At the r2SCAN level, monoclinic Cu3AgCd2Si2S8 in C2, monoclinic shows a computed smallest direct gap of 1.309 eV.